Simulation summary

According to PBEsol+DMFT, Mn2Ga3 (No. 164) (ε_biax = -1.2% in the (0001) plane) has a long-time d-shell moment in the paramagnet (maximum over sites) of 1.750 μ_B and a maximum instantaneous local moment of a d shell of 2.530 μ_B.
According to DFT (r2SCAN), Ca3Fe2O5Br2 (No. 139) (using the Ca3Fe2O5Cl2 cell parameters) has a calculated band gap of 0.00 eV.
At the DFT (r2SCAN) level, Mn4FePtNi4 (No. 99) (+1.6% (001) biaxial strain, out-of-plane dimension fixed) shows a density of electronic states g(E) within roughly 0.2 eV on either side of the Fermi level of 0.579 states/eV per atom, a spin polarization ratio near the Fermi energy of -50.59 % and a largest atomic spin magnetic moment of 3.795 μ_B.
According to DFT (r2SCAN), La2Pt2Pd4B (No. 139) (ε_biax = -2% in the (001) plane) has an a of 5.947 Å, a c-axis lattice parameter of 8.771 Å, a mass density of 11.82 g/cc, an average distance from each atom to its closest neighbor of 2.355 Å, a shortest La nearest-neighbour distance of 2.974 Å and a distance from La to its farthest first-shell neighbor of 3.040 Å.